When Cs2PbCd2Se4 (C2/m) is calculated with DFT-HSE06, the mean Cs–neighbor distance (14 nearest neighbors) is 4.039 Å.